According to r2SCAN+rVV10, Zr2S2SeTe in P3m1 (on the lattice of Pt2S2SeTe) has a lowest zone-center optical phonon frequency (negative if imaginary) of 63.63 cm⁻¹.